Calculated properties

NaFeB2O6 in C2/c, monoclinic | DFT (r2SCAN) | highest magnetic moment on any atom 2.00 μB | net magnetization 0.00 T | E(lowest non-FM order) − E(FM) -22 meV per magnetic atom
FeSnSe3 in C222 | r2SCAN+rVV10 | theoretical density 5.18 g cm⁻³ | formation energy ΔE_cp relative to the most competing phases 61 meV atom⁻¹ | cohesive energy of the solid 3.66 eV/atom
scrutinyite-type tin(IV) oxide, spin-unpolarized | r2SCAN+rVV10 | E_form -1.94 eV/atom; vs measured: SnO2 (P42/mnm): formation enthalpy = -577.6 kJ/mol (298 K)
Al2Sn3N4 in Pm, monoclinic | r2SCAN+rVV10 | magnetic moment 0.00 μB/atom
pyrochlore manganese pyroantimonate | r2SCAN+U | E_form -1.80 eV/atom
WCu in P-3, trigonal | DFT (r2SCAN) | theoretical density 14.86 g cm⁻³ | formation energy ΔE_cp relative to the most competing phases 61 meV atom⁻¹ | cohesive energy of the solid 5.87 eV/atom | DOS(E_F) 0.37 per eV per atom
Mg2Rh2O5 in P1, triclinic, spin-unpolarized | r2SCAN+U | theoretical density 6.13 g cm⁻³
Fe6BP2 in P-62m, hexagonal | revTPSS | mean atomic volume 10.1 Å^3/atom
Ti2Nb7WSe16 in P-6m2, hexagonal | r2SCAN+rVV10 (remark: the magnetic order is undecided) | magnetic moment 0.06 μB/atom
diiron triselenide (Fe2Se3) in Pmmn, orthorhombic | DFT (r2SCAN) | transport spin polarization for the optimal current direction 0.00 % | maximal altermagnetic spin-splitting energy 0.00 eV | average altermagnetic spin splitting 0.000 eV | altermagnetic (AM) stabilisation energy ΔE = min(E_non-AM) − min(E_AM) -316.9 meV per magnetic atom
NbV4Ga3 in Im-3m, double counting: fixed, bands: r2scan, kelvin: 600 | r2SCAN+DMFT at 600 K with a fixed double counting, paramagnetic | DMFT spectral gap in the paramagnetic state 0.0 eV | largest long-time local moment (z component, paramagnetic DMFT) 0.57 μB | maximum instantaneous local moment along a single axis (DMFT) 1.97 μB
Cu3O4 in P2_1, monoclinic | r2SCAN+U | mean atomic volume 11.0 Å^3/atom
CuCr5S8 in I-4m2, tetragonal | DFT (r2SCAN) | computed E_gap 0.00 eV
NiSe2 in P63/mmc | r2SCAN+rVV10 | computed E_gap 0.00 eV
Sr3ScInSb4 in Cc | DFT (r2SCAN) | computed E_gap 1.16 eV
Li2Ba4MgIrO6F6 in I4/mmm, tetragonal | hybrid DFT (HSE06) | computed E_gap 2.30 eV
BTON (BaTaO2N) in Pmc2_1, orthorhombic | r2SCAN+rVV10 | magnetic moment 0.00 μB/atom
niobium(IV) oxide (NbO2) in P-4, tetragonal | r2SCANh | computed minimum direct band gap 0.93 eV | theoretical density 4.67 g cm⁻³ | formation energy ΔE_cp relative to the most competing phases 170 meV atom⁻¹; vs measured: NbO2 (I41/a): density = 5.9 g/cm³ (X-ray)
CoAl2 in Fm-3m, cubic, (311) surface plane, spin-unpolarized | DFT (r2SCAN) | surface energy σ 1.63 J/m2
L12-ordered CoNi3 | DFT (r2SCAN) | mean atomic volume 10.6 Å^3/atom
V3Se5 in C2/m, monoclinic | r2SCAN+rVV10 | E_form -0.93 eV/atom
CuSi2 in Cmcm, orthorhombic | PET-MAD, harmonic, on a structure that the potential relaxed and DFT didn't | wavenumber of the lowest-lying q = 0 optical phonon computed with an ML potential (negative for an unstable mode) 16 cm^-1 | ML-potential frequency of the top Gamma-point phonon excluding the LO shift 515 cm^-1 | lowest vibrational wavenumber among modes that double the unit cell (machine-learned force field, negative when imaginary) -17 cm^-1 | most negative phonon frequency (MLIP, 0 if no imaginary modes) -17 cm^-1 | phonon ω_max (MLIP) 515 cm^-1
NbV2O6 in P21/c | r2SCAN+U | computed minimum direct band gap 0.45 eV
CrVO3 in P1, triclinic | r2SCAN+U | E_form -2.44 eV/atom